Crystal & Symmetry & Method & Volume by AFQMC [Å³ per atom] & Bulk modulus by AFQMC [GPa] \\
\hline
GaMgN$_{3}$Zn$_{2}$ & R3m & AFQMC on the volume (with the RPA's size correction and r2SCAN's curve) & 11.82 & 157 \\
MgW2MoN6 & R3m & AFQMC on the volume (with the RPA's size correction and r2SCAN's curve) & 9.54 & 323 \\